Co at the Cu Σ3 (112)[1-10] symmetric tilt GB (fcc), substitutional at a Cu site 2.0 Å from the GB plane, one solute per 0.63 nm²
functional: DFT-r2SCAN
remark: this method missed its lab check
ΔE_seg (bulk Cu substitutional reference, negative = exothermic segregation): 0.01 eV